DFT results

- Sn2MgCs3Cl9 in P-3m1: r2SCAN+rVV10 formation energy -1.9 eV per atom
- Y3GeSe2 in P-3m1: DFT (r2SCAN) formation energy -1.8 eV per atom